First-principles data

compound & symmetry & case & functional & remark & result \\
\hline
NbAg7 & Fm-3m & - & DFT-PBEsol & - & volume 16.9 Å³ per atom \\
MgHf2Ni4Al & P-3m1 & +0.5% biaxial strain in the (10-10) plane & DFT-r2SCAN & - & lattice constant c 7.990 Å; density 9.142 g/cm³; mean distance to the nearest neighbour 2.513 Å; shortest distance from Ni to its first shell of neighbours 2.460 Å; longest distance from Ni to its first shell of neighbours 2.805 Å; strain normal to the (10-10) plane -0.490 % \\
rhombohedral bismuth lanthanum gallium oxide (Bi2LaGaO6) & No. 146 & - & DFT-PBEsol & - & formation energy -1.92 eV per atom \\
Zr2Pd2InBi & I-42d & - & DFT-PBEsol & doubtful & electron effective mass 0.52 electron masses \\
LiCa2RuO6 & I4/m & -0.8% uniaxial strain along [110] & DFT-r2SCAN & - & magnetic moment 0.10 μB per atom \\
monoclinic cadmium mercury sulfide (Cd2HgS3) & No. 9 & - & DFT-PBEsol & - & volume 25.0 Å³ per atom \\
tetragonal cadmium hafnium nitride (CdHfN2) & No. 141 & - & HSEsol & - & electron effective mass 0.23 electron masses \\
Rh4Ir & R-3m & - & HSEsol & - & calculated band gap 0.00 eV \\
Ba2OsP2 & I4/mmm & at 4 GPa & DFT-r2SCAN & - & lattice constant a 4.484 Å; lattice constant c 14.13 Å; density 6.158 g/cm³; mean distance to the nearest neighbour 2.575 Å; shortest distance from Os to its first shell of neighbours 2.197 Å; longest distance from Os to its first shell of neighbours 2.197 Å \\
tetragonal zirconium iridium platinum silicide (Zr2IrPt3Si4) & No. 115 & - & DFT-PBEsol & - & density of states within about 0.2 eV of the Fermi level 0.185 states/eV per atom \\
monoclinic intermetallic PtCo2Cu2Al5 & No. 12 & - & DFT (LDA) & - & calculated band gap 0.00 eV \\
Co6NiSn2Si2 & P3m1 & - & SevenNet-l3i5 (machine-learned potential) & - & lowest optical phonon at the zone centre (negative if imaginary) 58.77 cm⁻¹ \\